Formula, Symmetry, System, Theory, Remark, Result
W₃Si₂Ge₄, Fmm2, -, PBE, -, volume 14.8 Å³ per atom
germanium, Cmcm, "(001) surface plane, 13.2 Å slab, dangling bonds saturated with H", r2SCAN, -, ionization energy 4.36 eV
ordered HfS₁.₅Se₀.₅, Cm, "2D form, 3-layer stack", PBE0@PBE, -, electron affinity 4.45 eV
ordered Cd₀.₅Hg₀.₅S₀.₅Te₀.₅, P3m1, -, r2SCAN+D3(BJ), doubtful: it includes the strain energy of another functional's geometry, formation energy -0.36 eV per atom
CoPt₂Ni, Pmmm, "(110) surface plane, slab thickness = 6.4 Å", PBEsol, -, work function 5.37 eV
WO2F2, Pmc21, "sheet, 2 layers", rev-vdW-DF2, -, cleavage energy 0.05 J/m²
Li₆MnCl₈, Fm3̄m, -, LDA, -, volume 16.7 Å³ per atom
ZrMoS4, P-6m2, "neutral S vacancy (next to 3 Mo), 54-atom cell", PBE+D3(BJ), -, density of states within about 0.4 eV of the Fermi level 0.241 states/eV per atom
CoNiAs2, Pnnm, "(001) surface, 5.4 Å film", PBE, -, surface energy 1.16 J/m²
TiNbCN, P4/mmm, -, PBEsol, -, density of states within about 0.4 eV of the Fermi level 0.383 states/eV per atom
ordered W₀.₇₅Mo₀.₂₅S₁.₂₅Se₀.₇₅, Cm, -, optB88-vdW, -, calculated widest gap near the Fermi level 0.822 eV; calculated gap between filled and empty levels 0.822 eV
In₂GaP₂Sb, P3m1, "(112̄0) surface plane, slab thickness = 6.4 Å", WC, doubtful: it includes the strain energy of another functional's geometry, surface energy 0.53 J/m²
SrPtIn₂, Cmcm, "(001) surface plane, slab thickness = 8.0 Å", PBE, -, work function 3.64 eV
epsilon-Ti2N, P42/mnm, "neutral Ti vacancy, 24-atom cell, Ti-rich", PBE, -, formation energy 3.69 eV
ordered W₀.₅Mo₀.₅Si₂, Cmmm, "(010) surface plane, slab thickness = 3.9 Å", PBEsol, -, mean distance to the nearest neighbour 2.493 Å; distance between the film's outermost nuclei 2.454 Å; shortest distance between two atoms 2.453 Å
TiRuO₄, Cmmm, "(010) surface plane, slab thickness = 6.7 Å", PBE, -, work function 5.76 eV
hexagonal Li3P, P63/mmc, under +2% of biaxial strain in the (0001) plane, HSE06+D3(BJ), -, calculated widest gap near the Fermi level 1.423 eV; calculated gap between filled and empty levels 1.423 eV
rhombohedral BiAlO3, R3c, "Ge substituting for Bi, 1 in 8", LDA, -, calculated widest gap near the Fermi level 1.705 eV; calculated gap between filled and empty levels 0.503 eV
ordered In₀.₂₅Ga₀.₇₅As, Cm, "(010) surface plane, slab thickness = 10.4 Å", PBEsol, doubtful: it includes the strain energy of another functional's geometry, surface energy 0.56 J/m²
ordered Ga₁.₅Al₀.₅NP, P3m1, "C-on-N substitution (C_{N}) (next to 1 Al and 3 Ga), substitution level 1/8", PBE+D3(BJ), -, density of states within about 0.4 eV of the Fermi level 0.100 states/eV per atom
PtTe, R3̄m, "Br-on-Te substitution (Br_{Te}), substitution level 1/14", r2SCAN+D3(BJ), -, substitution energy 0.34 eV
PtAg₃Cu₄, R3m, -, PET-OMat-S (machine-learned potential), -, bulk modulus 126 GPa
WMo2, Cmmm, "(010) surface, 13.2 Å film", PBEsol, -, work function 4.99 eV
ordered NbAs₀.₅P₀.₅, Imm2, "subjected to +2% equibiaxial strain parallel to (001), a {001} plane of the underlying tetragonal lattice", PBE, -, density of states within about 0.4 eV of the Fermi level 0.293 states/eV per atom
InGaAlAs₃, P3m1, -, r2SCAN, -, lattice constant a 4.110 Å; lattice constant c 10.10 Å; density 4.902 g/cm³; mean distance to the nearest neighbour 2.481 Å; shortest distance between two atoms 2.441 Å
Mo2SSe3, P21/m, "sheet, 2 layers", HSE06@PBE, -, calculated band gap 1.68 eV
ordered W₀.₅Mo₀.₅Se₀.₅Te₁.₅, P3m1, "neutral vacant Te site (Va_{Te}) (site 3 of 3), 24-atom supercell, referenced to the pure elements", PW91, doubtful: it includes the strain energy of another functional's geometry, formation energy 2.19 eV
A15 Ti₃Ir, -, -, r2SCAN, -, density of states within about 0.4 eV of the Fermi level 1.232 states/eV per atom
MnCoAs, P4/nmm, "(100) surface, 9.0 Å film", PBEsol, -, mean distance to the nearest neighbour 2.357 Å; distance between the film's outermost nuclei 7.470 Å; shortest distance between two atoms 2.302 Å
cadmium orthosilicate, Imma, -, SevenNet-0 (machine-learned potential), -, volume 12.4 Å³ per atom
TiSiN2O, Cm, -, MACE-MPA-0 (machine-learned potential), -, volume 13.2 Å³ per atom
ZrTaSi₂, R3̄m, "Ti-on-Zr substitution (Ti_{Zr}), substitution level 1/7", AM05, -, density of states within about 0.4 eV of the Fermi level 0.522 states/eV per atom